DFT results

cubic GeTe(100) on AgScO2(01-12) by r2SCAN+rVV10 -> work of separation 0.60 J/m², shortest distance across 2.02 Å, interface dipole 0.74 eV
Ti2GaN(0001)/CuGaSe2(110) by r2SCAN+rVV10 with HSE06 band edges (remark: this method failed a lab check: a barrier's change between two metals on one substrate) -> electron barrier 0.00 eV, hole barrier 1.36 eV
ZrRu(110) on BP(110) by r2SCAN+rVV10 (remark: this method failed a lab check: work of separation) -> work of separation 3.74 J/m²
HfSiO4(110) on WC(10-11) by r2SCAN+rVV10 (remark: an idealized interface; this method failed its lab check) -> inverse interface capacitance with relaxed ions 0.3 m²/F, added equivalent oxide thickness with relaxed ions 0.1 Å
Ag(001) on WO3(010) (monoclinic tungsten trioxide structure) by r2SCAN+rVV10 with HSE06 band edges -> electron barrier 0.11 eV
F-43m CuI(110) on F-43m CdSe(110) by HSE (remark: not checked against measurements) -> valence offset (film less substrate) 0.87 eV, conduction offset (film less substrate) 2.03 eV
BeO2H2(001) grown on BAs(110) by r2SCAN+rVV10 with HSE06 band edges -> valence offset (film less substrate) -4.82 eV, conduction offset (film less substrate) 1.03 eV
VIr3(100)/cubic CdS(100) by r2SCAN+rVV10 with HSE06 band edges (remark: this method failed a lab check: a barrier's change between two metals on one substrate) -> electron barrier 0.74 eV, hole barrier 1.37 eV
WSeTe/PtSeTe vdW heterojunction by r2SCAN+rVV10 -> binding energy 15.77 meV/Å², spacing 3.897 Å, interface dipole -0.126 eV
Ag(001)–polar orthorhombic hafnia-type HfO2(210) interface by r2SCAN+rVV10 -> spacing 1.95 Å
NiSi(111) on TiN(100) by r2SCAN+rVV10 -> work of separation 2.17 J/m², shortest distance across 1.85 Å, contact potential 1.67 eV
Sm(0001) on CaF2(110) by r2SCAN+rVV10 -> shortest distance across 2.39 Å, interface dipole 2.19 eV
ZnTe(110) grown on Cu3TaS4(110) by r2SCAN+rVV10 with HSE06 band edges -> valence offset (film less substrate) 0.66 eV, conduction offset (film less substrate) -0.16 eV
Er3Si5 on an InAlP2(110) substrate by r2SCAN with HSE06 band edges (remark: this method failed a lab check: a barrier's change between two contacts on one III–V crystal; this method failed a lab check: a barrier's change between two nitrides or other such compounds on Si or Ge; 4f levels left out) -> electron barrier 1.08 eV, hole barrier 1.16 eV
C_Si substitutional impurity at the NiSi2(110)∥Si(110) interface, 1.59×10¹⁴/cm² by r²SCAN (remark: another sort of site lies lower; an idealized interface; this method failed its lab check) -> energy relative to the main interface site (in place of Si, in the interior of Si) 0.28 eV, energy relative to the main interface site (in place of Si, in the fifth atomic layer of Si) 0.26 eV, energy relative to the main interface site (in place of Si, in the third atomic layer of Si) 0.18 eV, energy relative to the main interface site (in place of Si, in the second atomic layer of Si) 0.00 eV, energy relative to the main interface site (in place of Si, in the first atomic layer of Si) 0.45 eV, energy relative to the main interface site (as an interstitial, in the interface) 0.03 eV
CuSe2(010) on HgCdO2(010) by r2SCAN+rVV10 (remark: this method failed a lab check: work of separation) -> work of separation 0.65 J/m²
a-Al2O3 with a crystalline Ru3Ta metal gate, interfacial oxygen 2 nm⁻² by r2SCAN with HSE06 band edges (remark: a learned potential made the glass; doubtful) -> hole barrier 3.928 eV
Mg on a Si(111) substrate by r2SCAN with HSE06 band edges -> electron barrier 0.46 eV, hole barrier 0.66 eV [observed: Mg on Si: Schottky barrier for electrons = 0.4 eV (300 K, n-type, approximate), Schottky barrier for holes = 0.56 eV (single crystal, (111) face, p-type, C-V)]
TiIr3 on a Si(110) substrate by r2SCAN with HSE06 band edges (remark: this method failed its lab check) -> electron barrier 0.65 eV, hole barrier 0.47 eV
Cd(0001) on PrOI(001) by r2SCAN+rVV10 (remark: this method failed a lab check: work of separation) -> work of separation 0.27 J/m²
a-ZrO2 with an Ag3Ru metal gate by r²SCAN (remark: a learned potential made the glass; this method failed a lab check: effective work function on HfO₂) -> effective work function 4.172 eV
MoO3(100) on P(010) by r2SCAN+rVV10 -> work of separation 0.26 J/m², shortest distance across 2.96 Å, interface dipole 1.74 eV
BaZnO2(0001) on ScAlN2(100) [wurtzite (11-20)] by r2SCAN+rVV10 -> work of separation 2.29 J/m², shortest distance across 1.90 Å, interface dipole -0.15 eV
F-43m CdTe(111)B on P63/mmc MoTe2(0001) by r2SCAN+rVV10 -> work of separation 0.35 J/m², shortest distance across 2.85 Å, interface dipole 0.46 eV
GaN–a-Y0.6B0.4O0.91N0.39 interface by dielectric-dependent PBE0 (remark: a learned potential made the glass) -> theoretical insulator gap 4.865 eV
Ru(0001)–Ta2O5(111) interface by r2SCAN+rVV10 (remark: this method failed a lab check: a work of adhesion's change between two substrates) -> work of separation 1.58 J/m², work of adhesion (at most twice the metal's surface energy) 1.58 J/m², contact angle 121 degrees
Co(0001)–YVO4(110) interface by r2SCAN+rVV10 -> spacing 1.57 Å
Pm-3m Ba3SnO(110) on Pnnm InS(100) by r2SCAN+rVV10 with HSE06 band edges (remark: this method failed a lab check: a barrier's change between two metals on one substrate) -> electron barrier 0.67 eV, hole barrier 1.22 eV
monolayer ZrNCl/Ti(0001) by r2SCAN+rVV10 with HSE06 band edges (remark: the sheet didn't stay whole; this method failed a lab check: a barrier's change between two contacts, against spectra) -> electron barrier -0.327 eV, hole barrier 3.208 eV
Zr2Ga on a Ge(001) substrate by r2SCAN with HSE06 band edges (remark: this method failed its lab check) -> electron barrier 0.46 eV, hole barrier 0.20 eV
In(101)–AlF3(11−20) interface by r2SCAN+rVV10 (remark: this method failed a lab check: a work of adhesion's change between two substrates) -> work of separation 0.19 J/m², work of adhesion (at most twice the metal's surface energy) 0.19 J/m², contact angle 129 degrees
a-Al2O3 with a crystalline W3Ca metal gate, interfacial oxygen 4.5 nm⁻² by r2SCAN with HSE06 band edges (remark: a learned potential made the glass; doubtful) -> hole barrier 5.008 eV